Calculations on Au5Al (space group P4/mmm) with PBEsol yield a density of states N(E) averaged over approximately EF ± 0.2 eV of 0.273 states/eV per atom, a ħω_p (directional average) of 7.029 eV, an intraband plasma energy for polarisation parallel to the basal plane of 7.386 eV, a bulk resistivity × MFP, directional mean of 11.00 10⁻¹⁶ Ω m², an in-plane ρλ product of 10.15 10⁻¹⁶ Ω m² and a c-axis resistivity scaling figure of merit (ρ0λ) of 13.19 10⁻¹⁶ Ω m².